Calculated properties

Formula & Symmetry & Case & Method & Result & observed \\
\hline
In2BiTe3 & - & (10-10) film, about 8 Å thick ({211} on the underlying cubic axes), with Ga for the outermost In & GGA-PBEsol & average distance from each atom to its closest neighbor 2.926 Å; vertical distance between the top and bottom atoms 6.114 Å; separation between a replacement atom and the closest atom in the rest of the thin film 2.857 Å & - \\
AgCuAl2 & Imm2 & - & PET-MAD-S 1.6 (machine-learned potential) & min. optical phonon freq. at Γ (imag. as negative) 93.32 cm⁻¹ & - \\
wurtzite AlN(10-10) surface & P63mc & thickness t = 16.2 Å & PET-OMAD-S (machine-learned potential) & E_surf 2.27 J m-2 & - \\
wurtzite ZnS & P63mc & (11-20) surface, 9.5 Å film & HSE06@PBE & CBM depth below vacuum 3.12 eV & ZnS (zincblende, F-43m): electron affinity 3.9 eV \\